First-principles data

crystal  symmetry  case  theory  remark  result
Re3Ir  Pm-3m, no. 221  -  PBEsol  -  DOS near E_F (about ±0.2 eV) 0.746 states/eV per atom; average Fermi velocity 5.542 10⁵ m/s
Ni3Se4 (trinickel tetraselenide)  R-3m, no. 166  at the lattice parameters of Pt3Se4  vdW-DF-cx  -  DOS near E_F (about ±0.2 eV) 0.579 states/eV per atom
Sn4CSi3  Amm2, no. 38  +1% equibiaxial strain in (001)  r2SCAN  -  DOS near E_F (about ±0.2 eV) 0.087 states/eV per atom; strain energy E_s 1.651 meV per atom; mean in-plane stress σ_∥ (positive = tensile) 1.123 GPa
Ti2AlC MAX phase  P63/mmc  +4.5% biaxial strain in the (10-10) plane, other dimensions held  PBEsol  -  DOS near E_F (about ±0.2 eV) 0.351 states/eV per atom; strain energy E_s 56.00 meV per atom; mean in-plane stress σ_∥ (positive = tensile) 13.11 GPa
Cr4Fe  I4/m, no. 87  -  r2SCAN+rVV10  -  DOS near E_F (about ±0.2 eV) 0.794 states/eV per atom; spin polarization near the Fermi level 33.02 %; maximum local spin moment 2.397 Bohr magnetons
SnCd3SeTe3  Amm2, no. 38  applied [100]–[010] shear of +1.5%  PBEsol  -  DOS near E_F (about ±0.2 eV) 0.129 states/eV per atom; strain energy E_s 0.255 meV per atom; shear stress 0.150 GPa
Ru4Pd4Ni  I4/mmm, no. 139  -  r2SCAN+rVV10  -  DOS near E_F (about ±0.2 eV) 1.427 states/eV per atom
ZrAu6Al  P4/mmm, no. 123  -  r2SCAN  -  DOS near E_F (about ±0.2 eV) 0.553 states/eV per atom
HfN (hafnium mononitride)  P63/mmc, no. 194  -  r2SCAN  -  DOS near E_F (about ±0.2 eV) 0.252 states/eV per atom
YAg2Al2  I4/mmm  -  PBEsol+SOC  -  DOS near E_F (about ±0.2 eV) 0.527 states/eV per atom
LaIrCoO6  P312, no. 149  -  GAM  -  DOS near E_F (about ±0.2 eV) 0.329 states/eV per atom; spin polarization near the Fermi level -54.57 %; maximum local spin moment 1.139 Bohr magnetons
Zr2PbP  P63/mmc  -0.5% biaxial strain in the (10-10) plane  vdW-DF3-opt2  doubtful: the average over energy may be far from the value at the Fermi level itself, and can even change the other way  DOS near E_F (about ±0.2 eV) 0.750 states/eV per atom
Co5Al  P4/mmm  -  PBEsol  -  DOS near E_F (about ±0.2 eV) 1.073 states/eV per atom; spin polarization near the Fermi level -64.71 %; G_H 92.07 GPa; Young's modulus (Voigt–Reuss–Hill average) 241.5 GPa; C11 354.6 GPa; C12 80.35 GPa
FeSn4  P4/mcc, no. 124  +0.5% equibiaxial strain in (001)  PBEsol  -  DOS near E_F (about ±0.2 eV) 0.457 states/eV per atom; strain energy E_s 0.425 meV per atom; mean in-plane stress σ_∥ (positive = tensile) 0.501 GPa
Np2Rh2Zn  P4/mbm, no. 127  -  PBEsol  -  DOS near E_F (about ±0.2 eV) 2.421 states/eV per atom; spin polarization near the Fermi level 72.77 %; G_H 30.92 GPa; Young's modulus (Voigt–Reuss–Hill average) 85.92 GPa; C11 156.8 GPa; C12 99.74 GPa
AuPTe  Cm, no. 8  uniaxial strain ε = -1.2% along [010]  WC  doubtful: the k-mesh, or the interpolation on it, may be too coarse  DOS near E_F (about ±0.2 eV) 0.314 states/eV per atom
CoNi3Se4  P-43m, no. 215  -0.5% equibiaxial strain in (110)  LDA  -  DOS near E_F (about ±0.2 eV) 0.845 states/eV per atom; spin polarization near the Fermi level 18.97 %; maximum local spin moment 0.777 Bohr magnetons; magnetocrystalline anisotropy energy (positive for an easy axis) 0.000 meV per atom; magnetocrystalline anisotropy energy density (positive for an easy axis) 0.002 MJ/m³; element-resolved orbital moment for the most magnetic element 0.030 Bohr magnetons
UIr2Ge2  I4/mmm  -  HSE06  not the ground state  DOS near E_F (about ±0.2 eV) 0.386 states/eV per atom; spin polarization near the Fermi level 36.04 %; maximum local spin moment 2.677 Bohr magnetons
AgGaSTe  P3m1, no. 156  -  LDA  -  DOS near E_F (about ±0.2 eV) 0.606 states/eV per atom
TiWMoCo  Imm2, no. 44  at the lattice parameters of TiNbMoCo  SOGGA11  -  DOS near E_F (about ±0.2 eV) 1.174 states/eV per atom; average Fermi velocity 2.798 10⁵ m/s; spin polarization near the Fermi level 5.16 %; maximum local spin moment 0.753 Bohr magnetons
Cu2RhAl3  P4/mmm, no. 123  -  r2SCAN  -  DOS near E_F (about ±0.2 eV) 0.329 states/eV per atom
Ti4CuAl  P4/mmm, no. 123  -  revTPSS  -  DOS near E_F (about ±0.2 eV) 0.882 states/eV per atom
Mn4Co2PdNi  Amm2, no. 38  -  r2SCAN  -  DOS near E_F (about ±0.2 eV) 0.445 states/eV per atom; spin polarization near the Fermi level 43.00 %; maximum local spin moment 3.627 Bohr magnetons
Fe4IrNiSi2  P-4m2  -  r2SCAN  -  DOS near E_F (about ±0.2 eV) 0.357 states/eV per atom; spin polarization near the Fermi level 9.85 %; maximum local spin moment 2.977 Bohr magnetons; element-resolved orbital moment for the most magnetic element 0.044 Bohr magnetons
Sc2Y2GaP5  R-3m  -  r2SCAN+SOC  -  DOS near E_F (about ±0.2 eV) 0.126 states/eV per atom
AuAgPd2In2  P3m1, no. 156  -  OFR2  -  DOS near E_F (about ±0.2 eV) 0.386 states/eV per atom
YbPd5Al2  I4/mmm  -  PBEsol  doubtful  DOS near E_F (about ±0.2 eV) 2.815 states/eV per atom
CrSi (chromium monosilicide)  Pm-3m, no. 221  -  PBEsol  -  DOS near E_F (about ±0.2 eV) 1.154 states/eV per atom; average Fermi velocity 3.486 10⁵ m/s; spin polarization near the Fermi level -11.24 %; maximum local spin moment 0.864 Bohr magnetons
Zr2Au4Zn3  C2/m, no. 12  -  AM05  -  DOS near E_F (about ±0.2 eV) 0.438 states/eV per atom
CoPt2Cu2  P-3m1, no. 164  uniaxial [0001] strain of +2.4%, laterally clamped  PBEsol  -  DOS near E_F (about ±0.2 eV) 0.815 states/eV per atom; spin polarization near the Fermi level -54.81 %; maximum local spin moment 1.867 Bohr magnetons; element-resolved orbital moment for the most magnetic element 0.106 Bohr magnetons; strain energy E_s 7.442 meV per atom; tension-positive uniaxial stress 7.614 GPa
AlB2N2Sb  P3m1, no. 156  -  HSE06  -  DOS near E_F (about ±0.2 eV) 0.132 states/eV per atom
WP2  Cmc21  +6.75% shear strain between [001] and [100]  HSEsol  -  DOS near E_F (about ±0.2 eV) 0.121 states/eV per atom